NiCr₂S₄ in C2/m, start: HSE06 by DFT (HSE06) → energy gap Eg of the HSE06 starting point for one-shot GW 1.14 eV
CrAsO₄ (chromium(III) arsenate) in I4₁md, start: HSE06 by DFT (HSE06) → energy gap Eg of the HSE06 starting point for one-shot GW 2.11 eV
SrMnO3 in Pm-3m by DFT (HSE06) → energy gap Eg of the HSE06 starting point for one-shot GW 1.86 eV
Mn₂OF₃ in Imma by DFT (HSE06) → energy gap Eg of the HSE06 starting point for one-shot GW 1.37 eV
CoF₂ (cobalt fluoride) in Pa-3, start: HSE06 by DFT (HSE06) → energy gap Eg of the HSE06 starting point for one-shot GW 5.02 eV
KMn₂O(BO₃) in C2, start: HSE06 by DFT (HSE06) → energy gap Eg of the HSE06 starting point for one-shot GW 3.44 eV
delafossite silver chromite in R-3m, start: HSE06 by DFT (HSE06) → energy gap Eg of the HSE06 starting point for one-shot GW 3.14 eV
perovskite KVF3 in Pm-3m by DFT (HSE06) → energy gap Eg of the HSE06 starting point for one-shot GW 3.67 eV
CsCrS2 in R-3m, start: HSE06 by DFT (HSE06) → energy gap Eg of the HSE06 starting point for one-shot GW 2.45 eV
alpha-manganese(II) selenide, start: HSE06 by DFT (HSE06) → energy gap Eg of the HSE06 starting point for one-shot GW 2.32 eV
wurtzite MnO in P63mc, start: HSE06 by DFT (HSE06) → energy gap Eg of the HSE06 starting point for one-shot GW 1.95 eV